Computed values

According to scalar-relativistic Hartree-Fock, an isolated system of one neutral sodium atom and one neutral germanium atom (state: lowest found, energy reference: free atoms) (remark: not checked against measurements) has a V(r = 0.15 Å) of 11675.0 eV, a V(r = 0.2 Å) of 6741.5 eV, a V(r = 0.25 Å) of 4300.9 eV, a V(r = 0.3 Å) of 2818.9 eV, a V(r = 0.35 Å) of 1912.6 eV and a V(r = 0.4 Å) of 1338.6 eV. According to scalar-relativistic CCSD(T), an isolated system of one neutral helium atom and one neutral yttrium atom (state: lowest found, energy reference: free atoms) (remark: not checked against measurements) has a V(r = 0.07 Å) of 9328.1 eV, a V(r = 0.1 Å) of 5462.6 eV, a V(r = 0.125 Å) of 3793.3 eV, a V(r = 0.15 Å) of 2751.2 eV, a V(r = 0.2 Å) of 1591.6 eV and a V(r = 0.25 Å) of 1020.5 eV. According to scalar-relativistic MP2, an isolated system of one neutral oxygen atom and one neutral lanthanum atom (state: lowest found, energy reference: free atoms) (remark: not checked against measurements; the basis may hold a barely bound electron too tightly) has a V(r = 0.35 Å) of 2293.8 eV. At the scalar-relativistic Hartree-Fock level, an isolated pair of neutral Kr and I atoms (lowest electronic state found, relative to the separate atoms) (remark: not checked against measurements) shows a V(r = 0.7 Å) of 974.9 eV, a V(r = 0.8 Å) of 596.5 eV, a V(r = 0.9 Å) of 378.0 eV, a V(r = 1 Å) of 250.8 eV, a V(r = 1.1 Å) of 172.4 eV and a V(r = 1.2 Å) of 120.6 eV. At the scalar-relativistic PBE0 level, an isolated system of one neutral hydrogen atom and one neutral carbon atom (state: lowest found, energy reference: free atoms) (remark: not checked against measurements) shows a V(r = 0.05 Å) of 1333.9 eV, a V(r = 0.07 Å) of 867.6 eV, a V(r = 0.1 Å) of 535.6 eV, a V(r = 0.125 Å) of 390.4 eV, a V(r = 0.15 Å) of 298.5 eV and a V(r = 0.2 Å) of 190.3 eV. At the scalar-relativistic ωB97M-V level, an isolated system of one neutral boron atom and one neutral tin atom (state: lowest found, energy reference: free atoms) (remark: not checked against measurements) shows a V(r = 0.125 Å) of 11358.7 eV, a V(r = 0.15 Å) of 8279.4 eV, a V(r = 0.2 Å) of 4881.5 eV, a V(r = 0.25 Å) of 3072.3 eV, a V(r = 0.3 Å) of 2019.1 eV and a V(r = 0.35 Å) of 1386.9 eV. At the scalar-relativistic ωB97M-V level, an isolated pair of neutral Mg and Hf atoms (lowest electronic state found, relative to the separate atoms) (remark: not checked against measurements; lacks spin-orbit coupling, which matters here) shows a V(r = 2.6 Å) of 0.207 eV and a V(r = 2.8 Å) of -0.060 eV. At the scalar-relativistic ωB97M-V level, an isolated system of one neutral carbon atom and one neutral neon atom (state: lowest found, energy reference: free atoms) (remark: not checked against measurements) shows a V(r = 0.07 Å) of 7917.2 eV, a V(r = 0.1 Å) of 4736.5 eV, a V(r = 0.125 Å) of 3330.2 eV, a V(r = 0.15 Å) of 2445.8 eV, a V(r = 0.2 Å) of 1451.9 eV and a V(r = 0.25 Å) of 953.7 eV. At the scalar-relativistic r2SCAN level, an isolated system of one neutral boron atom and one neutral gallium atom (state: lowest found, energy reference: free atoms) (remark: not checked against measurements) shows a V(r = 0.8 Å) of 66.93 eV, a V(r = 0.9 Å) of 42.79 eV, a V(r = 1 Å) of 27.83 eV, a V(r = 1.1 Å) of 18.04 eV, a V(r = 1.2 Å) of 11.24 eV and a V(r = 1.3 Å) of 6.442 eV. At the scalar-relativistic ωB97M-V level, a single gas-phase pair of neutral Ca atoms (state: lowest found, energy reference: free atoms) (remark: not checked against measurements) shows a V(r = 0.2 Å) of 7785.5 eV, a V(r = 0.25 Å) of 5004.7 eV, a V(r = 0.3 Å) of 3305.6 eV, a V(r = 0.35 Å) of 2268.0 eV, a V(r = 0.4 Å) of 1614.2 eV and a V(r = 0.45 Å) of 1179.9 eV. According to scalar-relativistic MP2, an isolated pair of neutral B and F atoms (lowest electronic state found, relative to the separate atoms) (remark: not checked against measurements) has a V(r = 0.05 Å) of 9367.1 eV, a V(r = 0.07 Å) of 6008.5 eV, a V(r = 0.1 Å) of 3615.5 eV, a V(r = 0.125 Å) of 2553.7 eV, a V(r = 0.15 Å) of 1877.8 eV and a V(r = 0.2 Å) of 1101.8 eV. At the scalar-relativistic Hartree-Fock level, an isolated system of one neutral selenium atom and one neutral ruthenium atom (state: lowest found, energy reference: free atoms) (remark: not checked against measurements) shows a V(r = 0.3 Å) of 9324.6 eV, a V(r = 0.35 Å) of 6214.4 eV, a V(r = 0.4 Å) of 4347.4 eV, a V(r = 0.45 Å) of 3156.6 eV, a V(r = 0.5 Å) of 2249.7 eV and a V(r = 0.6 Å) of 1202.8 eV. According to scalar-relativistic r2SCAN, an isolated system of one neutral arsenic atom and one neutral ruthenium atom (state: lowest found, energy reference: free atoms) (remark: not checked against measurements) has a V(r = 1.3 Å) of 37.88 eV, a V(r = 1.4 Å) of 22.27 eV, a V(r = 1.5 Å) of 12.36 eV, a V(r = 1.6 Å) of 6.094 eV, a V(r = 1.8 Å) of -0.260 eV and a V(r = 2 Å) of -2.379 eV. At the scalar-relativistic r2SCAN level, an isolated system of one neutral aluminum atom and one neutral titanium atom (state: lowest found, energy reference: free atoms) (remark: not checked against measurements) shows a V(r = 0.45 Å) of 867.9 eV, a V(r = 0.5 Å) of 639.8 eV, a V(r = 0.6 Å) of 376.2 eV and a V(r = 0.7 Å) of 242.3 eV. At the scalar-relativistic LDA level, an isolated pair of neutral Ti and Te atoms (lowest electronic state found, relative to the separate atoms) (remark: not checked against measurements) shows a V(r = 2 Å) of -2.750 eV and a V(r = 2.2 Å) of -4.540 eV. According to scalar-relativistic PBE0, an isolated pair of neutral S and Y atoms (lowest electronic state found, relative to the separate atoms) (remark: not checked against measurements) has a V(r = 0.5 Å) of 1201.9 eV, a V(r = 0.6 Å) of 683.1 eV, a V(r = 0.7 Å) of 424.8 eV, a V(r = 0.8 Å) of 277.7 eV, a V(r = 0.9 Å) of 183.3 eV and a V(r = 1 Å) of 119.6 eV. At the scalar-relativistic MP2 level, an isolated system of one neutral calcium atom and one neutral yttrium atom (state: lowest found, energy reference: free atoms) (remark: not checked against measurements) shows a V(r = 1.5 Å) of 21.64 eV, a V(r = 1.6 Å) of 15.37 eV, a V(r = 1.8 Å) of 8.179 eV, a V(r = 2 Å) of 4.474 eV, a V(r = 2.6 Å) of 0.936 eV and a V(r = 2.8 Å) of 0.464 eV. According to scalar-relativistic LDA, an isolated system of one neutral iron atom and one neutral selenium atom (state: lowest found, energy reference: free atoms) (remark: not checked against measurements) has a V(r = 1.2 Å) of 35.18 eV, a V(r = 1.3 Å) of 20.23 eV, a V(r = 1.4 Å) of 10.83 eV, a V(r = 1.5 Å) of 4.677 eV, a V(r = 1.6 Å) of 0.648 eV and a V(r = 1.8 Å) of -3.403 eV. At the scalar-relativistic MP2 level, an isolated system of one neutral calcium atom and one neutral rhenium atom (state: lowest found, energy reference: free atoms) (remark: not checked against measurements; lacks spin-orbit coupling, which matters here) shows a V(r = 1.6 Å) of 8.878 eV, a V(r = 1.8 Å) of 4.146 eV, a V(r = 2 Å) of 2.337 eV, a V(r = 2.2 Å) of 1.883 eV and a V(r = 2.4 Å) of 1.180 eV. According to scalar-relativistic CCSD(T), an isolated pair of neutral Ar and Zr atoms (lowest electronic state found, relative to the separate atoms) (remark: not checked against measurements) has a V(r = 0.8 Å) of 313.4 eV, a V(r = 0.9 Å) of 204.0 eV, a V(r = 1 Å) of 133.8 eV, a V(r = 1.1 Å) of 90.78 eV, a V(r = 1.2 Å) of 62.14 eV and a V(r = 1.3 Å) of 42.66 eV. At the scalar-relativistic MP2 level, an isolated pair of neutral Si and Os atoms (lowest electronic state found, relative to the separate atoms) (remark: not checked against measurements; lacks spin-orbit coupling, which matters here) shows a V(r = 1.5 Å) of 7.593 eV, a V(r = 1.6 Å) of 2.527 eV, a V(r = 1.8 Å) of -2.771 eV and a V(r = 2 Å) of -4.454 eV. According to scalar-relativistic LDA, an isolated system of one neutral phosphorus atom and one neutral copper atom (state: lowest found, energy reference: free atoms) (remark: not checked against measurements) has a V(r = 0.5 Å) of 832.5 eV, a V(r = 0.6 Å) of 481.1 eV, a V(r = 0.7 Å) of 271.5 eV, a V(r = 0.8 Å) of 153.6 eV, a V(r = 0.9 Å) of 89.79 eV and a V(r = 1 Å) of 54.28 eV. At the scalar-relativistic LDA level, an isolated system of one neutral vanadium atom and one neutral chromium atom (state: lowest found, energy reference: free atoms) (remark: not checked against measurements) shows a V(r = 0.5 Å) of 1020.9 eV, a V(r = 0.6 Å) of 520.1 eV, a V(r = 0.7 Å) of 272.1 eV, a V(r = 0.8 Å) of 146.9 eV, a V(r = 0.9 Å) of 80.90 eV and a V(r = 1 Å) of 43.70 eV. At the scalar-relativistic LDA level, an isolated system of one neutral boron atom and one neutral molybdenum atom (state: lowest found, energy reference: free atoms) (remark: not checked against measurements) shows a V(r = 1.5 Å) of -2.062 eV and a V(r = 1.6 Å) of -3.016 eV.